YSc2InN4 [I4/mmm]
functional: LAK
computed band gap: 1.23 eV

Ba$_{4}$Te$_{3}$O [Pm$\bar{3}$m, No. 221]
functional: r2SCAN
density: 4.934 g/cm³
mean distance to the nearest neighbour: 3.417 Å
lattice constant a: 6.833 Å
mean distance from O to its 6 nearest neighbours: 3.417 Å
mean distance from Te to its 6 nearest neighbours: 3.417 Å

Mn$_{2}$Pt$_{3}$ [I4/mmm, No. 139]
functional: HSE06
remark: not the ground state
computed band gap: 0.00 eV

GaAl5Sb5As [Cm]
functional: OFR2
formation energy: -0.24 eV/atom

CsRbGeBr$_{4}$ [I4mm, No. 107], under biaxial strain of -1% in the (110) plane
functional: r²SCAN+D3(BJ)-ATM
remark: without LO-TO splitting
highest zone-center phonon frequency: 137 cm-1

Nb$_{2}$Pd [I4/mcm, No. 140]
functional: HSE12
computed band gap: 0.00 eV

Ta$_{2}$W$_{4}$Nb [R$\bar{3}$m, No. 166]
functional: r2SCAN
density: 16.97 g/cm³
mean distance to the nearest neighbour: 2.748 Å
lattice constant a: 4.542 Å
lattice constant c: 19.55 Å
mean distance from the Nb site to its 8 nearest neighbours: 2.786 Å

WPtRh [P4/nmm, No. 129], with the lattice vectors of WPtCu
functional: GAM
density of states within about 0.2 eV of the Fermi level: 1.316 states/eV per atom